Simulation summary

compound; case; theory; remark; ground-state intrinsic atomic orbital (IAO) charge on the aluminum atom [e]
amorphous SiO2 capped with amorphous Al2O3; "Al atom (bonded to 3 O at 1.69 to 1.71 Å; 2.0 Å from the defect's centre; 2.0 Å into the amorphous Al2O3 from the interface) at an O vacancy (charge +2; 2.6 Å into the amorphous Al2O3 from the interface) in a stack"; HSE06; one small model of the interface; 1.48